DFT results

Na2YAgI5Br in P1
functional: TM
remark: doubtful: it includes the strain energy of another functional's geometry
formation energy: -1.35 eV per atom

AgOY in #129
functional: BLYP
formation energy: -2.22 eV per atom

AgInNi$_4$ in #65
functional: GGA-PBEsol
formation energy: 0.05 eV per atom

Al$_4$AsInN$_4$ in #160
functional: r²SCAN
formation energy: -0.81 eV per atom

ordered KI$_{1.5}$Cl$_{0.5}$ in #2
functional: PET-OMAD-S (machine-learned potential)
formation energy: -1.19 eV per atom

Hf$_2$SSe$_5$Zr in #156
functional: HSE06+D3(BJ)
formation energy: -1.59 eV per atom

Al$_3$Ca$_4$GaO$_{10}$ in #12
functional: SevenNet-l3i5 (machine-learned potential)
formation energy: -2.84 eV per atom

AgHgInS$_3$ in #8
functional: r²SCAN
formation energy: -0.46 eV per atom